Crystal  Case  Method  Remark  Stable charge across the gap of amorphous InGa3Zn2O8 [e]
W on Ga's site near the interface of amorphous HfO2 on amorphous InGa3Zn2O8  1.5 Å into the amorphous InGa3Zn2O8 from interface 1  HSE06  one site in one model; shallow levels aren't counted; includes a wider rearrangement of the stack  3